Task: estimate the r2SCAN result for Co4ZnGe6 in I-42m.
Answer: Bader volume averaged over Co sites 12.2 Å3, Bader volume averaged over Zn sites 13.7 Å3 and Bader volume averaged over Ge sites 16.0 Å3

Task: estimate the r2SCAN result for Co4Ni7Cu in P-3m1.
Answer: saturation magnetic polarisation Js 1.13 T and Fermi-level spin polarization -70 %